Simulation summary

At the TM level, tetragonal Ca$_{2}$ZrPd$_{9}$ (P4/mmm) shows an average DOS within approximately ±0.4 eV of the Fermi level of 0.682 states/eV per atom.
At the HSE level, the (110) surface of Ca5Au4Ge (P4/mmm) (10.0 Å film) (remark: doubtful: it includes the strain energy of another functional's geometry) shows a surface energy γ of 0.62 J/m².